Ni4AuGa3 in P4/mmm, No. 123, neutral nickel-on-gallium antisite defect (site 2 of 3), supercell size: 32 atoms, reference: pure elements | PET-OMat-S (machine-learned potential) | formation energy: 0.86 eV
Zr8Al2C3N3 in P-3m1, No. 164, neutral aluminum vacancy defect, supercell size: 48 atoms, reference: pure elements | r2SCAN+rVV10+SOC (remark: doubtful: it includes the strain energy of another functional's geometry) | formation energy: 3.07 eV
Ba6NO3F2 in C2/m, No. 12, neutral oxygen vacancy defect (site 1 of 2), supercell size: 36 atoms, reference: pure elements | hybrid DFT (HSE06) (remark: doubtful: it includes the strain energy of another functional's geometry) | formation energy: 5.98 eV
Hf2InC MAX phase in P63/mmc, No. 194, neutral carbon vacancy defect, supercell size: 32 atoms, reference: pure elements | DFT (PBEsol) | formation energy: 3.52 eV